DFT results

the oxygen vacancy complexed with NH in the vicinity of the SiO2/InGaZnO4 interface (both amorphous, model 2) (z = 1.7 Å into amorphous SiO2, with z = 0 at interface 1) was studied in r2SCAN (remark: one site in one model; one charge is only metastable; the same calculation in HSE06 missed its lab check), where its (+2/0) charge transition level above the a-InGaZnO4 VBM equals -0.18 eV and its (+1/0) charge transition level above the a-InGaZnO4 VBM equals -0.58 eV. Within r2SCAN, a V_O + H + F complex near the a-Al2O3/a-InGaZnO4 interface (z = 0.7 Å into amorphous InGaZnO4, with z = 0 at interface 2) (remark: one site in one model; one charge is only metastable; an unsure charge correction; the same calculation in HSE06 missed its lab check) is found to have a (+2/0) charge transition level above the a-InGaZnO4 VBM of 2.59 eV.